| crystal | space group | functional | result |
|---|---|---|---|
| CaSnO3 | Pnma, no. 62 | HSE | lattice contribution to the thermal conductivity at 300 K, maximum over all directions (Boltzmann transport, HSE06) 6.92 W/m-K |
| Na3Bi2(BO3)3 | P2_1/c, no. 14 | r2SCANh | calculated direct band gap 4.68 eV; calculated band gap with SOC 4.16 eV; crystal density 5.09 g cm⁻³; energy relative to competing phases 36 meV atom⁻¹ |